{"formula": "Gd3GaO", "sg": "No. 21", "case": "gallium-site cadmium, on 1 of 6 sublattice sites", "xc": "GGA-PBEsol", "average DOS within approximately ±0.4 eV of the Fermi level [states/eV per atom]": 1.072, "M_tot per cell [μ_B]": 0.026, "maximum spin magnetic moment on a single atom [μ_B]": 6.913}
{"formula": "CoPd2NiGe8", "sg": "No. 5", "xc": "PET-OMat-S (machine-learned potential)", "formation energy [eV atom⁻¹]": -0.2}
{"formula": "HgZn6S5Se2", "sg": "Cm", "case": "As substituting for S (site 1 of 5), 1 in 15", "xc": "LDA", "remark": "doubtful", "M_tot per cell [μ_B]": 0.000, "maximum spin magnetic moment on a single atom [μ_B]": 0.000}
{"formula": "Ba2Ta2O7", "sg": "No. 12", "case": "(1 1 0)-oriented surface, film thickness 6.2 Å", "xc": "HSE", "computed E_gap [eV]": 5.2}
{"formula": "Zr6CuGaGe", "sg": "No. 174", "xc": "vdW-DF2", "formation energy [eV atom⁻¹]": -0.3}
{"formula": "zinc telluride", "case": "zinc-site tungsten, on 1 of 16 sublattice sites", "xc": "LDA", "remark": "doubtful: it includes the strain energy of another functional's geometry", "substitution energy [eV]": 5.1}
{"formula": "CdZn3S3Se", "sg": "No. 8", "case": "(0 1 0)-oriented surface, film thickness 9.8 Å", "xc": "MS-PBEl", "CBM depth below vacuum [eV]": 3.5}
{"formula": "TaMoNiAl", "sg": "No. 216", "case": "(1 1 0)-oriented surface, film thickness 6.5 Å", "xc": "GGA-PBEsol", "average DOS within approximately ±0.2 eV of the Fermi level [states/eV per atom]": 1.075}
{"formula": "La5NiTe2", "sg": "Pbam", "case": "(100) surface, 4.0 Å film", "xc": "GGA-PBEsol", "average DOS within approximately ±0.2 eV of the Fermi level [states/eV per atom]": 1.570}
{"formula": "δ′-niobium nitride", "sg": "No. 194", "case": "niobium-site antimony, on 1 of 18 sublattice sites", "xc": "GGA-PBEsol", "average DOS within approximately ±0.4 eV of the Fermi level [states/eV per atom]": 0.248}
{"formula": "Zr2Pd9Ga", "sg": "P4/mmm", "xc": "vdW-DF2", "average DOS within approximately ±0.4 eV of the Fermi level [states/eV per atom]": 0.295}
{"formula": "Hf2Au3", "case": "slab model of the (110) surface, approximately 7 Å thick, with Ag on the outermost Au sites", "xc": "r²SCAN", "work function [eV]": 4.4}
{"formula": "Nb12Ga6B5C", "sg": "No. 162", "xc": "optB86b-vdW", "computed E_gap [eV]": 0.0}
{"formula": "B4As3P", "sg": "P-43m", "xc": "r2SCANh", "strong optical absorption onset E_onset at 10 μm⁻¹ [eV]": 4.039, "R(589 nm) [%]": 26.12, "RI at 589 nm": 3.091, "589 nm extinction coefficient": 0.005, "RI at 193 nm": 5.088, "193 nm extinction coefficient": 3.631}
{"formula": "RbNaSe", "sg": "P4/nmm", "case": "(100) surface, 9.6 Å film", "xc": "GGA-PBEsol", "γ_surf [J/m2]": 0.3}
{"formula": "Mo5B2P", "sg": "No. 69", "case": "boron-site carbon, on 1 of 8 sublattice sites", "xc": "r2SCAN+D3(BJ)", "substitution energy [eV]": 1.8}
{"formula": "IrNi3Ge2", "sg": "No. 26", "case": "germanium-site gallium (next to 4 Ir and 5 Ni), on 1 of 8 sublattice sites", "xc": "GGA-PBEsol", "average DOS within approximately ±0.4 eV of the Fermi level [states/eV per atom]": 0.489}
{"formula": "TaCo2Ni", "sg": "P4/mmm", "case": "neutral Ni vacancy, 32-atom cell, from the pure elements", "xc": "GGA-PBEsol", "defect formation energy [eV]": 2.5}
{"formula": "Pt2Pd13", "sg": "No. 2", "case": "neutral palladium-site vacancy (site 1 of 7), supercell of 30 atoms, under palladium-rich conditions", "xc": "r2SCAN+rVV10", "defect formation energy [eV]": 1.4}
{"formula": "K2MgSnS4", "sg": "No. 121", "xc": "GAM", "θ_D^el [K]": 245.6}
{"formula": "MnAu2Sn6", "sg": "No. 71", "case": "(1 1 0)-oriented surface, film thickness 11.1 Å", "xc": "PBEsol+DMFT", "largest local d moment surviving at long times in the paramagnet [μ_B]": 3.536, "largest unscreened (instantaneous) d-shell local moment [μ_B]": 3.668}
{"formula": "Cs2KCr3Te6", "sg": "No. 12", "xc": "rMS-RPBEl", "remark": "doubtful", "electron effective mass m* [m₀]": 0.33}
{"formula": "Au2SnBi", "sg": "No. 187", "case": "bismuth-site silicon, on 1 of 8 sublattice sites", "xc": "PET-OMat-S (machine-learned potential)", "substitution energy [eV]": 0.2}
{"formula": "AgNb3O8", "sg": "No. 8", "case": "oxygen-site sulfur (site 7 of 8), 12.5% S doping", "xc": "HSE", "mean dopant-site bond length (CN = 3) [Å]": 2.463, "volume change per atom [%]": 20.85}